{"compound": "MnSi on AlGaN2(0001)", "method": "r2SCAN with HSE06 band edges", "remark": "this method failed its lab check", "electron injection barrier [eV]": 1.83, "hole injection barrier [eV]": 2.35}
{"compound": "orthorhombic HfGeTe4 (010)/rhombohedral Ba3As2O8 (01-12) junction", "method": "r2SCAN+rVV10", "interfacial work of separation [J/m^2]": 0.30, "shortest nearest-neighbour distance across the interface [Å]": 2.32, "interfacial dipole [eV]": 0.57}
{"compound": "trigonal Sc2C (10-10)/M'-GdTaO4 (001) junction", "method": "r2SCAN+rVV10", "shortest nearest-neighbour distance across the interface [Å]": 2.03, "interfacial dipole [eV]": -0.69}
{"compound": "I4/mmm KrF2(101) on Cmcm Ta3N5(023)", "method": "r2SCAN+rVV10 with HSE06 band edges", "Ev(KrF2) - Ev(Ta3N5) [eV]": -1.73, "Ec(KrF2) - Ec(Ta3N5) [eV]": 0.68}
{"compound": "TiH2 on Si (110)", "method": "r2SCAN with HSE06 band edges", "remark": "this method failed its lab check", "electron injection barrier [eV]": 0.40, "hole injection barrier [eV]": 0.72}
{"compound": "ScIr2 on AlGaN2 (000-1)", "method": "r2SCAN with HSE06 band edges", "remark": "this method failed its lab check", "electron injection barrier [eV]": 0.04, "hole injection barrier [eV]": 4.14}
{"compound": "Fm-3m PaAs(100) on Cmc21 SrBi2Ta2O9(100)", "method": "r2SCAN+rVV10", "shortest nearest-neighbour distance across the interface [Å]": 2.02, "interfacial dipole [eV]": -1.67}
{"compound": "Ti in Au", "method": "r²SCAN", "SFE slope dγ_SF/dc [mJ/m² per at.%]": 2.004, "SF energy of the undoped metal [mJ/m²]": 32.428, "volume increase per atom of solute in solid solution [Å³]": -1.593}
{"compound": "PdBi2 on β-Ga2O3 (100)", "method": "r²SCAN", "interfacial energy [J/m^2]": 0.96}
{"compound": "Ta2B on 6H-SiC (0001)", "method": "r²SCAN", "interfacial energy [J/m^2]": 2.55}
{"compound": "Zn0.5625Cd0.4375S0.75Te0.25/MgS on GaAs(001)", "method": "HSE06 with spin–orbit coupling", "Ec(MgS) - Ec(Zn0.5625Cd0.4375S0.75Te0.25) [eV]": 0.928, "Ev(Zn0.5625Cd0.4375S0.75Te0.25) - Ev(MgS) [eV]": 1.882, "calculated bandgap of Zn0.5625Cd0.4375S0.75Te0.25 [eV]": 1.725, "calculated bandgap of MgS [eV]": 4.534}
{"compound": "Pbcn FeAl3Si2(100) on P2/c ScNbO4(110)", "method": "r2SCAN+rVV10 with HSE06 band edges", "remark": "this method failed a lab check: a barrier's change between two metals on one substrate", "electron injection barrier [eV]": 0.61, "hole injection barrier [eV]": 4.53}
{"compound": "hexagonal Ta2GaC (0001)/trigonal Li2CeP2 (0001) junction", "method": "r2SCAN+rVV10", "remark": "this method failed a lab check: work of separation", "interfacial work of separation [J/m^2]": 2.15}
{"compound": "Zr3Si2 on Si(111), with segregated N", "method": "r2SCAN with HSE06 band edges", "remark": "this method failed its lab check", "electron injection barrier [eV]": 0.37, "hole injection barrier [eV]": 0.75}
{"compound": "fcc Ni (111)/fcc Cu (111) junction", "method": "r2SCAN+rVV10", "interfacial work of separation [J/m^2]": 4.22, "shortest nearest-neighbour distance across the interface [Å]": 2.48, "contact potential [eV]": -0.09}
{"compound": "VZn3 on Si(111)", "method": "r²SCAN", "interfacial energy [J/m^2]": 1.14}